At the r2SCAN+rVV10//rev-vdW-DF2 level, the reaction RuCp2* → Ru(Cp)* + (Cp)* on Ru(10-15) (remark: this method puts whole depositions too far uphill) shows an energy change of the surface reaction, each species adsorbed on its own of -1.91 eV.
According to rev-vdW-DF2//r2SCAN+rVV10, the reaction Ru(CO)3(dmbd·H)* + H2 → Ru(CO)2(dmbd·H)(H2)* + CO on methylated amorphous SiO2 (a model of SiOCH), with 2.8 Si-CH3 and 1.4 OH per nm², carrying the product of O-H* + Ru(dmbd)(CO)3 → O-Ru(CO)3(dmbd·H)* (1.45 nm² of surface per supercell) (remark: not checked against measurements; one patch of a glass that a learned potential made; the slab may have a lower form) has a ΔE, separated reactants → adsorbed products of 0.90 eV, an overall reaction energy, separated reactants to separated products of 1.06 eV and a gaseous product desorption energy of 0.16 eV.
At the HISS level, an interstitial N atom (N(i)) in Si (elemental silicon) (total magnetic moment 1 μB for q = 0 and 0 μB for q = -1, metastable configuration at q = -1) (remark: such values missed their lab check) shows an E_opt (vertical), electron photoionization to the conduction band from charge -1 of 0.35 eV and a photon energy of vertical emission on hole capture at charge -1, if radiative of 1.08 eV.
At the r2SCAN with a full core hole level, an O atom (neighbours Zn at 2.01 Å (which has 4 O), Zn at 2.01 Å (4 O), In at 2.15 Å (6 O), In at 2.24 Å (6 O); 2.38 Å from the defect) at an O vacancy (charge +2; the missing O was bonded to 2 In and 1 Zn; nearest metals In at 2.0 Å, In at 2.1 Å, Zn at 2.3 Å, Ga at 3.1 Å and Zn at 3.2 Å) in amorphous InGaZnO4 with a low mass density of 5.24 g cm⁻³ (broadened by 1 eV, energy scale aligned to the experimental peak of ZnO) (remark: such values missed their lab check; a learned potential made the glass; includes a lasting rearrangement of the glass) shows a X-ray absorption onset E_onset at the O K edge (0.25 Mb criterion) of 531.84 eV, a centroid energy of the O K-edge absorption spectrum between 528 and 548 eV of 538.23 eV, an O K-edge XANES peak energy (peak 1 of 3) of 533.7 eV, an energy of the 2nd of 3 peaks in the O K-edge XANES of 537.5 eV and an O K-edge XAS peak energy E_peak (3rd of 3) of 540.6 eV.